DFT results

| compound | case | method | remark | electron affinity (EA) [eV] |
|---|---|---|---|---|
| WMoSe4 | ultrathin sheet, under an in-plane biaxial strain of -1.2% | HSE06@PBE | doubtful: the step to a band edge, which was taken from another method's bands, may not hold here | 3.26 |